First-principles data

Task: estimate the r²SCAN ΔSCF on r²SCAN+rVV10 geometries result for a surface Si atom (bonded to 2 O and C, and to O of the adsorbate; 1.8 Å below the adsorbate-free surface's top heavy atom) beside reacted atomic O (turned into CH3O (with CH3 from the slab, on Si)) on amorphous SiO2 with 4.1 Si-CH3 per nm² (coverage 0.69 per nm²) (remark: its lab check passed, but had no case like this; one small patch, and a learned potential made the glass; other products may be lower).
Answer: Si 2p3/2 BE (vs. E_vac of the adsorbate-free surface, one-point calibration to experiment) 107.09 eV, Si 2p3/2 relative binding energy (substrate line set to zero) -1.00 eV, ΔBE_initial(Si 2p3/2) vs. substrate peak -0.95 eV and core-hole screening contribution to the Si 2p3/2 BE shift relative to the substrate signal -0.05 eV

Q: What does TASK give for W on Ga's site with added H near the interface of amorphous SiO2 on amorphous InGaZnO4 (model 2) (2.5 Å into the amorphous InGaZnO4 from interface 1) (remark: one site in one model; one charge is only metastable; the glass itself may hold the carrier; the passivant doesn't stay bonded at the defect; includes a wider rearrangement of the stack; an unsure charge correction; its depth differs with its charge; the same calculation in HSE06 missed its lab check)?
A: The +4/+3 trap level above the valence band edge of amorphous InGaZnO4 is 2.54 eV and the +2/+1 trap level above the valence band edge of amorphous InGaZnO4 is 2.56 eV.